First-principles data

[RPBE] aluminum nitride [P6₃mc, hexagonal], ordered In-for-Al substitution (1 per 8 Al sites), WZ structure, P3m1 Al₇InN₈ cell, charge state q = 0: average lattice constant a (per host unit cell) = 3.201 Å, average c-axis length normalized to the host unit cell = 5.151 Å
[DFT (r2SCAN)] gallium arsenide [F4̄3m, cubic], ordered B-for-Ga substitution (1 per 8 Ga sites), cell formula Ga₇BAs₈, SG F4̄3m, charge 0: average lattice constant a (per host unit cell) = 5.567 Å, solute-induced change in volume ΔV per atom of boron, referenced to the pure matrix = -19.6 Å^3
[DFT (r2SCAN)] Si [Fd-3m], ordered alloy with B on 1 of 32 Si sites, neutral Si31B cell of symmetry I-43m: average lattice constant a (per host unit cell) = 5.389 Å, solute-induced change in volume ΔV per atom of boron, referenced to the pure matrix = -18.0 Å^3
[RPBE] germanium [Fd3̄m, cubic], ordered Si-for-Ge substitution (1 per 2 Ge sites), cell formula GeSi, SG F4̄3m, charge 0: average lattice constant a (per host unit cell) = 5.639 Å
[DFT-PBEsol] gallium nitride [P6₃mc, hexagonal], ordered Sc-for-Ga substitution (1 per 6 Ga sites), WZ structure, P31m Ga₅ScN₆ cell, charge state q = 0: average lattice constant a (per host unit cell) = 3.242 Å, average c-axis length normalized to the host unit cell = 5.203 Å